First-principles data

At the MS2 level, a neutral S vacancy (site 3 of 3) in TiSn3S7Se (R3m) (24-atom cell, from the pure elements) (remark: doubtful: it includes the strain energy of another functional's geometry) shows a formation energy of 1.52 eV.

At the GGA-PBEsol level, Va_S (q = 0) in rhombohedral CsScS2 (R-3m, #166) (28-atom cell) (remark: doubtful: the moment doesn't fit the electron count, so bands are partly filled on this k-mesh) shows a net spin moment of the cell of 1.543 μB and a largest spin moment on one atom of 0.099 μB.

According to LDA+SOC, Pb_Ti in C15 TiCo2 (Fd-3m, #227) (1 in 8) has a density of states within about 0.4 eV of the Fermi level of 1.434 states/eV per atom.

According to PBEsol+D3(BJ), Se_C in orthorhombic Al4CO4 (Cmc21, #36) (1 in 6) (remark: doubtful: it includes the strain energy of another functional's geometry) has a substitution energy of 3.67 eV.